Calculated properties

Formula; Case; Method; Remark; Dissociation energy (T = 0 K) [eV]
gas-phase dissociation V(SiH3)3⁺ (rearranged) → V(SiH3)2⁺ (rearranged) + SiH3; -; ωB97M-V//ωB97X-D3(BJ); not checked against measurements; 1.75
gas-phase dissociation TaCl4(OEt)⁻ → TaCl3(OEt)⁻ + Cl; -; ωB97M-V//ωB97X-D3(BJ); "not checked against measurements; far from the other functionals; spin-contaminated"; 4.46
gas-phase dissociation CF3OCF=CF2⁻ → CF3O + C2F3⁻; parent molecule: perfluoro(methyl vinyl ether); ωB97M-V//ωB97X-D3(BJ); not checked against measurements; 2.69
gas-phase dissociation GaHEt2⁻ → GaEt2 + H⁻; -; ωB97M-V//ωB97X-D3(BJ); "not checked against measurements; the ion is at best metastable"; 2.63
the gas-phase dissociation Al(NCO)⁺ → Al⁺ + NCO; -; ωB97M-V//ωB97X-D3(BJ); not checked against measurements; 1.81
gas-phase dissociation SnCl3(OCH2CF3)⁺ → SnCl3 + OCH2CF3⁺ (rearranged); -; ωB97M-V//ωB97X-D3(BJ); not checked against measurements; 0.47
dissociation of gaseous SiHFClI⁺ into SiHFI and Cl⁺; -; ωB97M-V//ωB97X-D3(BJ); not checked against measurements; 7.99
gas-phase dissociation BMeBr2⁻ → BMeBr⁻ + Br; -; ωB97M-V//ωB97X-D3(BJ); not checked against measurements; 3.80
the gas-phase dissociation [(MgF2)2]⁺ → MgF2⁺ + MgF2; -; ωB97M-V//ωB97X-D3(BJ); not checked against measurements; 3.21
dissociation of WO2F⁻ into WO2⁻ and F in the gas phase; -; ωB97M-V//ωB97X-D3(BJ); not checked against measurements; 6.67
gas-phase dissociation Ge(OAc)2⁻ (rearranged) → Ge(OAc)⁻ (rearranged) + OAc; -; ωB97M-V//ωB97X-D3(BJ); not checked against measurements; 4.21
gas-phase dissociation SiMe2(OSiMe3)2⁺ → (CH3)3SiOSi(CH3)OSi(CH3)3⁺ + CH3; parent molecule: octamethyltrisiloxane; ωB97M-V//ωB97X-D3(BJ); not checked against measurements; 0.61
gas-phase dissociation MoCl5(NHMe)⁺ → MoCl4(NHMe)⁺ + Cl; -; ωB97M-V//ωB97X-D3(BJ); "not checked against measurements; the ion is at best metastable"; 0.94
gas-phase dissociation HfEt(NMe2)2⁻ → Hf(NMe2)2⁻ + C2H5; -; ωB97M-V//ωB97X-D3(BJ); "not checked against measurements; more diffuse functions might bind the anion more"; 2.92
gas-phase dissociation GeMeCl3⁻ → GeCl3⁻ + CH3; -; ωB97M-V//ωB97X-D3(BJ); not checked against measurements; 0.73
gas-phase dissociation Ga(NEt2)2⁻ → Ga(NEt2) + NEt2⁻; -; ωB97M-V//ωB97X-D3(BJ); not checked against measurements; 1.93